Compound; Symmetry; System; Method; Remark; Mean electron effective mass [m_e]
Bi2WO6; Aea2; -4.5% biaxial strain in the (001) plane, other dimensions held; HSE06 hybrid DFT; doubtful; 1.53